DFT results

Q: What does PBEsol give for potassium niobium sulfide (KNbS2) (space group P63/mmc, #194)?
A: The enthalpy of formation is -1.3 eV atom⁻¹.

Q: What does LDA give for HfSnGe2O8 (space group P-1, #2)?
A: The enthalpy of formation is -2.5 eV atom⁻¹.

Task: estimate the optB88-vdW result for TiSnS2Se2 (space group Pm, #6) (remark: doubtful: it includes the strain energy of another functional's geometry).
Answer: enthalpy of formation -0.8 eV atom⁻¹

Q: What does PBE give for InBPAs (space group P3m1, #156) (remark: doubtful: it includes the strain energy of another functional's geometry)?
A: The enthalpy of formation is 0.2 eV atom⁻¹.

Q: What does PBE give for a sheet of Sc2Ge2S5 (space group P-3m1) (1 layer) (remark: doubtful: it includes the strain energy of another functional's geometry)?
A: The enthalpy of formation is -1.2 eV atom⁻¹.

Q: What does PBE give for beta-Sn3N4 (space group P63/m) (remark: doubtful: it includes the strain energy of another functional's geometry)?
A: The enthalpy of formation is 0.5 eV atom⁻¹.

Task: estimate the PBE result for ordered Mg0.5Zn0.5H2SeO5 (space group P-1, #2).
Answer: enthalpy of formation -1.1 eV atom⁻¹

Task: estimate the PBE result for Hf2N2O (space group C2/m, #12) (remark: doubtful: it includes the strain energy of another functional's geometry).
Answer: enthalpy of formation -2.2 eV atom⁻¹

Q: What does r²SCAN+rVV10 give for SnHfGeSiO8 (space group Pm, #6) (remark: doubtful: it includes the strain energy of another functional's geometry)?
A: The enthalpy of formation is -2.6 eV atom⁻¹.

Q: What does r2SCAN give for ordered Cs0.25K0.75Cl (space group Im-3m, #229)?
A: The enthalpy of formation is -2.2 eV atom⁻¹.

Q: What does PBEsol give for tetragonal LaC2 (space group I4/mmm)?
A: The enthalpy of formation is -0.1 eV atom⁻¹.
Experiment gives LaC2 (I4/mmm) a formation enthalpy of -17 kcal/mol (298 K).

Task: estimate the SevenNet-l3i5 (machine-learned potential) result for ordered Cd0.5Zn1.5SO (space group Amm2, #38).
Answer: enthalpy of formation -1.0 eV atom⁻¹

Q: What does PBE give for WPb2 (space group P6222)?
A: The enthalpy of formation is 1.1 eV atom⁻¹.

Task: estimate the r2SCAN result for a 2D sheet of 2H-tantalum disulfide (1 layer) (remark: doubtful: it includes the strain energy of another functional's geometry).
Answer: enthalpy of formation -1.2 eV atom⁻¹

Task: estimate the PBE result for manganese ruthenium phosphide (MnRuP2) (space group Pmn21, #31) (remark: doubtful: it includes the strain energy of another functional's geometry).
Answer: enthalpy of formation -0.5 eV atom⁻¹

Task: estimate the PBEsol result for silica (SiO2) (space group P6422, #181).
Answer: enthalpy of formation -2.8 eV atom⁻¹
Experiment gives SiO2 (cristobalite) a formation enthalpy of -909.5 kJ/mol (298 K).

Task: estimate the PBEsol result for potassium chromium disulfide (KCrS2) (space group R-3m, #166).
Answer: enthalpy of formation -1.0 eV atom⁻¹

Q: What does PBEsol give for LaAg2 (space group Fd-3m)?
A: The enthalpy of formation is -0.2 eV atom⁻¹.

Q: What does PBE+D3(BJ) give for NaBaSrO6Cl (space group F-43m)?
A: The enthalpy of formation is -1.6 eV atom⁻¹.

Q: What does LDA give for molybdenum iron cobalt boride (Mo4FeCoB4) (space group P4/m, #83) (remark: doubtful: it includes the strain energy of another functional's geometry)?
A: The enthalpy of formation is -0.5 eV atom⁻¹.

Task: estimate the LDA result for the Co-Pt-Ni compound CoPt3Ni2 (space group P4/mmm, #123) (remark: doubtful: it includes the strain energy of another functional's geometry).
Answer: enthalpy of formation -0.1 eV atom⁻¹

Q: What does PBE+D3 give for wurtzite zinc telluride (space group P63mc, #186)?
A: The enthalpy of formation is -0.3 eV atom⁻¹.
Experiment gives ZnTe (F-43m) a formation enthalpy of -28.1 kcal/mol, or -0.609 eV/atom (298 K).

Task: estimate the LDA result for Ti3Cr3C2N4 (space group P3m1, #156).
Answer: enthalpy of formation -1.1 eV atom⁻¹

Q: What does PET-OMat-S (machine-learned potential) give for magnesium scandium boride (MgScB4) (space group Immm, #71)?
A: The enthalpy of formation is -0.5 eV atom⁻¹.